DFT results

quartz (silica) [P3221, no. 154], Os_Si, charge +1, spin 1/2, about C2 symmetry, nucleus: O with 1 Si at 1.67 Å and 1 Os at 1.80 Å, 1.8 Å from the atom with the most spin, mean of 2 alike
functional: DFT-HSE06
p-projected spin magnetization within the atom's PAW sphere: 0.057 electrons

(110) facet of NiAl, Al/Ni-terminated, with adsorbed NH2, supercell area of 0.94 nm²
functional: rev-vdW-DF2
φ (coverage 8.5 nm⁻²): 2.79 eV
adsorbate Bader charge, averaged over the adlayer, at 8.5 adsorbates/nm²: -0.71 e

the gas-phase dissociative electron attachment e⁻ + Ir(OH)3 → Ir(OH)2 + OH⁻
functional: CCSD(T)//ωB97X-D3(BJ)
remark: not checked against measurements; a ground state's spin is unsure
0 K thermochemical threshold energy: 1.47 eV

C7H3NO4²⁻ dissolved in water, singlet; ligand, in any protonation state: dipicolinate
functional: B3LYP-D4/C-PCM with 12 explicit outer waters
remark: a structure keeps a stray imaginary mode
mean number of H-bonds donated by the solute to the outer waters: 0.0
mean number of HOH···solute hydrogen bonds from the outer waters: 9.3